With DFT (r2SCAN), we obtain for an In atom (bonded to 5 O; 3.90 Å from the defect) at an O vacancy (charge +2; the missing O was bonded to 2 In, 1 Ga and 1 Zn; nearest metals Ga at 2.0 Å, Zn at 2.0 Å, In at 2.2 Å, In at 2.7 Å and In at 2.8 Å) in low-density non-crystalline InGaZnO4 (mass density 5.53 g/cm³) (remark: such values missed their lab check, which had only other elements; a learned potential made the glass) a nuclear quadrupole interaction constant C_Q(¹¹⁵In) of 277 MHz and an electric-field-gradient (EFG) asymmetry η of 0.62.